DFT results

[r2SCAN+U and HSE06] LiTiSi2O6 in C2/c: max. polar LO freq. = 1184 1/cm
[r2SCAN+U] Nb2CrO6 in #15, at 600 K: a-axis lattice thermal conductivity = 2.2 W/mK, b-axis lattice thermal conductivity = 2.6 W/mK, lattice thermal conductivity along the c axis = 4.2 W/mK
[r²SCAN] LiErO2 in P21/c: mean phonon frequency ⟨ω⟩ for Li atoms = 377 1/cm, mean phonon frequency ⟨ω⟩ for Er atoms = 148 1/cm, mean phonon frequency ⟨ω⟩ for O atoms = 404 1/cm
[HSE06] Zr2As2O12S in #9: high-frequency dielectric constant ε_∞ = 2.72, index of refraction (n) = 1.65, birefringence δ = 0.029, reflectance in the transparent region below the gap = 0.060, electronic polarizability = 24.5 Å³ per formula unit